Within DD-r2SCAN, a silver interstitial defect (Agᵢ) in β-silicon nitride (M_tot = 0 μ_B at q = -1, M_tot = 1 μ_B at q = -2) (remark: one charge is never the lowest (negative U); such values missed their lab check) is found to have a relaxation energy (charge -1, from the geometry of charge -2) of 1.59 eV, a Huang Rhys factor (charge -1, from the geometry of charge -2) of 38, an effective phonon energy (charge -1, along the -1/-2 configuration coordinate) of 39 meV, an effective phonon energy (charge -2, along the -1/-2 configuration coordinate) of 44 meV and an emission width at 0 K (hole capture at charge -2) of 0.43 eV.
A hafnium self-interstitial (Hfᵢ) in m-hafnium oxide (M_tot = 1 μ_B at q = +3, M_tot = 0 μ_B at q = +2) was studied in DD-r2SCAN (remark: such values missed their lab check), where its relaxation energy (charge +3, from the geometry of charge +2) equals 0.92 eV, its Huang Rhys factor (charge +3, from the geometry of charge +2) equals 30, its effective phonon energy (charge +3, along the +3/+2 configuration coordinate) equals 24 meV, its relaxation energy (charge +2, from the geometry of charge +3) equals 0.78 eV, its Huang Rhys factor (charge +2, from the geometry of charge +3) equals 26 and its effective phonon energy (charge +2, along the +3/+2 configuration coordinate) equals 22 meV.
Within DD-r2SCAN, a substitutional lithium impurity at the gallium site (Li_Ga) in wurtzite gallium nitride (M_tot = 3 μ_B at q = +1, M_tot = 2 μ_B at q = 0) (remark: the same atoms are lower as another defect; the spin is unsure; from an extrapolated curve; such values missed their lab check) is found to have a relaxation energy (charge +1, from the geometry of charge 0) of 0.58 eV and a Huang Rhys factor (charge +1, from the geometry of charge 0) of 14.
Within HSE, a cobalt interstitial defect (Coᵢ) in alpha-alumina [R-3c] (M_tot = 0 μ_B at q = -1, M_tot = 1 μ_B at q = -2) (remark: a lower electronic state was found; such values missed their lab check) is found to have a relaxation energy (charge -1, from the geometry of charge -2) of 3.24 eV.
A substitutional platinum impurity at the silicon site (Pt_Si) in alpha-quartz silica [P3₂21] (M_tot = 1 μ_B at q = +1, M_tot = 2 μ_B at q = 0) was studied in r²SCAN (remark: the spin is unsure; a lower electronic state was found; such values missed their lab check), where its relaxation energy (charge +1, from the geometry of charge 0) equals 0.93 eV, its Huang Rhys factor (charge +1, from the geometry of charge 0) equals 33, its effective phonon energy (charge +1, along the +1/0 configuration coordinate) equals 19 meV, its relaxation energy (charge 0, from the geometry of charge +1) equals 1.22 eV, its Huang Rhys factor (charge 0, from the geometry of charge +1) equals 36 and its effective phonon energy (charge 0, along the +1/0 configuration coordinate) equals 26 meV.
Within DD-r2SCAN, a substitutional ruthenium impurity at the gallium site (Ru_Ga) in zinc-blende gallium arsenide [F-43m] (M_tot = 1 μ_B at q = 0, M_tot = 2 μ_B at q = -1) (remark: the spin is unsure; such values missed their lab check) is found to have a relaxation energy (charge 0, from the geometry of charge -1) of 0.16 eV, a Huang Rhys factor (charge 0, from the geometry of charge -1) of 11, an effective phonon energy (charge 0, along the 0/-1 configuration coordinate) of 13 meV, a relaxation energy (charge -1, from the geometry of charge 0) of 0.15 eV, a Huang Rhys factor (charge -1, from the geometry of charge 0) of 11 and an effective phonon energy (charge -1, along the 0/-1 configuration coordinate) of 13 meV.
Within HSE, a substitutional antimony impurity at the gallium site (Sb_Ga) in monoclinic IGZO [P2/m] (cation-ordered cell, M = 0 μB at charge +2, M = 1 μB at charge +1) (remark: one charge is never the lowest (negative U); from an extrapolated curve; such values missed their lab check) is found to have a relaxation energy (charge +1, from the geometry of charge +2) of 0.90 eV and a Huang Rhys factor (charge +1, from the geometry of charge +2) of 30.
Rh on Zn's site in wurtzite ZnO [P63mc] (net spin 2 μB at charge +1 and 3 μB at charge 0) was studied in HISS (remark: a lower electronic state was found; such values missed their lab check), where its relaxation energy (charge +1, from the geometry of charge 0) equals 1.45 eV and its relaxation energy (charge 0, from the geometry of charge +1) equals 2.37 eV.
The hydrogen–hydrogen complex (Hᵢ–Hᵢ) in 4H-silicon carbide [P6₃mc] (M_tot = 1 μ_B at q = -1, M_tot = 0 μ_B at q = -2) was studied in HISS (remark: one charge is never the lowest (negative U); the pair isn't bound at some charges; such values missed their lab check), where its relaxation energy (charge -1, from the geometry of charge -2) equals 0.75 eV, its Huang Rhys factor (charge -1, from the geometry of charge -2) equals 11, its effective phonon energy (charge -1, along the -1/-2 configuration coordinate) equals 67 meV, its relaxation energy (charge -2, from the geometry of charge -1) equals 0.90 eV, its Huang Rhys factor (charge -2, from the geometry of charge -1) equals 11 and its effective phonon energy (charge -2, along the -1/-2 configuration coordinate) equals 76 meV.
A substitutional copper atom (Cu_C) in diamond (carbon) (M_tot = 2 μ_B at q = +1, M_tot = 3 μ_B at q = 0) was studied in HISS (remark: the spin is unsure; such values missed their lab check), where its relaxation energy (charge +1, from the geometry of charge 0) equals 0.19 eV, its Huang Rhys factor (charge +1, from the geometry of charge 0) equals 4.4, its effective phonon energy (charge +1, along the +1/0 configuration coordinate) equals 44 meV, its relaxation energy (charge 0, from the geometry of charge +1) equals 0.19 eV, its Huang Rhys factor (charge 0, from the geometry of charge +1) equals 4.3 and its effective phonon energy (charge 0, along the +1/0 configuration coordinate) equals 44 meV.
Within HSE, In on As's site in CuAu-I ordered InGaAs2 [P-4m2] (net spin 1 μB at charge +1 and 0 μB at charge 0) (remark: such values missed their lab check) is found to have a relaxation energy (charge +1, from the geometry of charge 0) of 0.19 eV, a Huang Rhys factor (charge +1, from the geometry of charge 0) of 22, an effective phonon energy (charge +1, along the +1/0 configuration coordinate) of 8 meV, a relaxation energy (charge 0, from the geometry of charge +1) of 0.23 eV, a Huang Rhys factor (charge 0, from the geometry of charge +1) of 25 and an effective phonon energy (charge 0, along the +1/0 configuration coordinate) of 9 meV.
Within DD-r2SCAN, a substitutional tungsten impurity at the hafnium site (W_Hf) in monoclinic HZO [Pc] (M_tot = 0 μ_B at q = +2, M_tot = 1 μ_B at q = +1) (remark: such values missed their lab check) is found to have a relaxation energy (charge +2, from the geometry of charge +1) of 1.00 eV, a Huang Rhys factor (charge +2, from the geometry of charge +1) of 20, an effective phonon energy (charge +2, along the +2/+1 configuration coordinate) of 42 meV, a relaxation energy (charge +1, from the geometry of charge +2) of 1.00 eV, a Huang Rhys factor (charge +1, from the geometry of charge +2) of 21 and an effective phonon energy (charge +1, along the +2/+1 configuration coordinate) of 41 meV.
A substitutional mercury impurity at the gallium site (Hg_Ga) in monoclinic gallium oxide (Ga site, CN = 6 (O), d_avg = 2.00 Å, M = 1 μB (q = 0), 0 μB (q = -1)) was studied in HISS (remark: such values missed their lab check), where its relaxation energy (charge 0, from the geometry of charge -1) equals 1.07 eV, its Huang Rhys factor (charge 0, from the geometry of charge -1) equals 32, its effective phonon energy (charge 0, along the 0/-1 configuration coordinate) equals 27 meV, its relaxation energy (charge -1, from the geometry of charge 0) equals 1.21 eV, its Huang Rhys factor (charge -1, from the geometry of charge 0) equals 39 and its effective phonon energy (charge -1, along the 0/-1 configuration coordinate) equals 26 meV.
The carbon–hydrogen complex (Cᵢ–Hᵢ) in diamond cubic silicon [Fd-3m] (M_tot = 0 μ_B at q = +1, M_tot = 1 μ_B at q = 0) was studied in DD-r2SCAN (remark: such values missed their lab check), where its relaxation energy (charge +1, from the geometry of charge 0) equals 0.19 eV, its Huang Rhys factor (charge +1, from the geometry of charge 0) equals 8.8, its effective phonon energy (charge +1, along the +1/0 configuration coordinate) equals 21 meV, its relaxation energy (charge 0, from the geometry of charge +1) equals 0.09 eV, its Huang Rhys factor (charge 0, from the geometry of charge +1) equals 4.3 and its effective phonon energy (charge 0, along the +1/0 configuration coordinate) equals 20 meV.
Within DD-r2SCAN, a substitutional palladium impurity at the silicon site (Pd_Si) in zinc-blende SiGe (ordered alloy, total magnetic moment 1 μB for q = +1 and 0 μB for q = 0) (remark: the same atoms are lower as another defect; the spin is unsure; such values missed their lab check) is found to have a relaxation energy (charge +1, from the geometry of charge 0) of 0.11 eV, a Huang Rhys factor (charge +1, from the geometry of charge 0) of 8.3, an effective phonon energy (charge +1, along the +1/0 configuration coordinate) of 13 meV, a relaxation energy (charge 0, from the geometry of charge +1) of 0.12 eV, a Huang Rhys factor (charge 0, from the geometry of charge +1) of 8.5 and an effective phonon energy (charge 0, along the +1/0 configuration coordinate) of 14 meV.
Within HSE, a substitutional phosphorus impurity at the silicon site (P_Si) in zircon-type hafnium silicate (M_tot = 0 μ_B at q = +1, M_tot = 1 μ_B at q = 0) (remark: one charge is never the lowest (negative U); such values missed their lab check) is found to have a relaxation energy (charge +1, from the geometry of charge 0) of 3.15 eV, a Huang Rhys factor (charge +1, from the geometry of charge 0) of 66, an effective phonon energy (charge +1, along the +1/0 configuration coordinate) of 45 meV, an effective phonon energy (charge 0, along the +1/0 configuration coordinate) of 45 meV and an emission width at 0 K (hole capture at charge 0) of 0.86 eV.